DFT results

## ordered Zr0.5Ti0.5N in No. 123
PBEsol results
lowest optical phonon at the zone centre (negative if imaginary): 225.2 cm⁻¹

## 2H-YCuO2 in No. 194, at 3 gigapascals
PBE results
lowest optical phonon at the zone centre (negative if imaginary): 33.63 cm⁻¹
mean electronic relative permittivity: 4.919

## InLiO in No. 123, at 5 gigapascals
PBEsol results
lowest optical phonon at the zone centre (negative if imaginary): 74.35 cm⁻¹

## hcp Al in P63/mmc
PBE results
lowest optical phonon at the zone centre (negative if imaginary): 145.4 cm⁻¹

## half-Heusler NbRuSb in No. 216
r2SCAN results
lowest optical phonon at the zone centre (negative if imaginary): 187.3 cm⁻¹

## ordered Zn0.5Cd0.5O in No. 123, biaxially strained by +1.2% in the (100) plane
LDA results
lowest optical phonon at the zone centre (negative if imaginary): -89.98 cm⁻¹

## RbAgI2 in P-3m1, at 2 GPa
WC results
lowest optical phonon at the zone centre (negative if imaginary): 65.14 cm⁻¹

## Mo4N3 in No. 139
PET-OMat-S (machine-learned potential) results
lowest optical phonon at the zone centre (negative if imaginary): -219.1 cm⁻¹

## ordered Ba0.5Sr0.5WO3 in No. 225
PET-OMat-S (machine-learned potential) results
lowest optical phonon at the zone centre (negative if imaginary): -214.5 cm⁻¹

## ordered Mg0.5Zn0.5S0.5Se0.5 in No. 156, uniaxially strained by +0.8% along [0001]
PBEsol results
lowest optical phonon at the zone centre (negative if imaginary): 39.57 cm⁻¹
mean electronic relative permittivity: 5.490
long-wavelength refractive index (mean over directions): 2.343

## Sn3S5Se in Cm
PET-OMat-S+D3(BJ) (machine-learned potential) results
lowest optical phonon at the zone centre (negative if imaginary): 50.44 cm⁻¹

## Zn2PF in P-6m2
SevenNet-l3i5 (machine-learned potential) results
lowest optical phonon at the zone centre (negative if imaginary): -91.22 cm⁻¹

## 4H-germanium, biaxially strained by -4.5% in the (0001) plane
GFN1-xTB (tight binding) results
lowest optical phonon at the zone centre (negative if imaginary): 28.28 cm⁻¹

## MoSeTe in No. 187, biaxially strained by -3% in the (0001) plane
rev-vdW-DF2 results
lowest optical phonon at the zone centre (negative if imaginary): 26.44 cm⁻¹

## ordered Sn0.25Si0.5Ge0.25O2 in No. 5, uniaxially strained by +1.2% along [010]
PBEsol results
lowest optical phonon at the zone centre (negative if imaginary): 63.73 cm⁻¹

## Pt5ZnSi in No. 123
LDA results
lowest optical phonon at the zone centre (negative if imaginary): 62.03 cm⁻¹

## lead(II) oxide (PbO), two-dimensional crystal
r2SCAN results
lowest optical phonon at the zone centre (negative if imaginary): 57.86 cm⁻¹

## WMoS2Se2 in P-6m2, +2% uniaxial strain along [1-100]
PET-OMat-S+D3(BJ) (machine-learned potential) results
lowest optical phonon at the zone centre (negative if imaginary): 23.47 cm⁻¹

## potassium plumbate (K2PbO3) in No. 63
MACE-MPA-0 (machine-learned potential) results
lowest optical phonon at the zone centre (negative if imaginary): -97.80 cm⁻¹

## NbWMo2Ge8 in No. 47
MACE-MPA-0 (machine-learned potential) results
lowest optical phonon at the zone centre (negative if imaginary): 86.47 cm⁻¹

## boron antimonide (BSb), two-dimensional crystal
PBE results
remark: doubtful
lowest optical phonon at the zone centre (negative if imaginary): 76.04 cm⁻¹

## CaAuBi in F-43m
PET-MAD-S 1.6 (machine-learned potential) results
lowest optical phonon at the zone centre (negative if imaginary): 87.56 cm⁻¹

## AgAlSSe in No. 160
MACE-MPA-0 (machine-learned potential) results
lowest optical phonon at the zone centre (negative if imaginary): 40.88 cm⁻¹

## GeBiSbS4 in No. 119
LDA results
lowest optical phonon at the zone centre (negative if imaginary): -178.3 cm⁻¹

## hafnium disulfide (HfS2), two-dimensional crystal
SevenNet-0 (machine-learned potential) results
lowest optical phonon at the zone centre (negative if imaginary): 149.2 cm⁻¹

## tantalum disulfide (TaS2), two-dimensional crystal, biaxially strained in plane by +4%
PBEsol results
lowest optical phonon at the zone centre (negative if imaginary): 201.6 cm⁻¹

## ordered Na0.5Li0.5TaSe3 in No. 146
LDA results
lowest optical phonon at the zone centre (negative if imaginary): -25.74 cm⁻¹

## TaSiC2 in No. 186
MACE-MPA-0 (machine-learned potential) results
lowest optical phonon at the zone centre (negative if imaginary): 52.50 cm⁻¹

## hcp Cd in P63/mmc, -4.5% biaxial strain in the (0001) plane
PBEsol results
lowest optical phonon at the zone centre (negative if imaginary): 38.81 cm⁻¹

## Al4P2AsSb in Pmm2, -1% uniaxial strain along [010]
GFN1-xTB (tight binding) results
lowest optical phonon at the zone centre (negative if imaginary): 28.63 cm⁻¹

## Al6N5As in No. 156
PET-MAD-S 1.6 (machine-learned potential) results
lowest optical phonon at the zone centre (negative if imaginary): 33.52 cm⁻¹

## gamma titanium aluminide, at 9 gigapascals
SCAN results
remark: doubtful: differences from other cells or methods may come from unequal k-meshes, smearings or other settings
lowest optical phonon at the zone centre (negative if imaginary): 288.7 cm⁻¹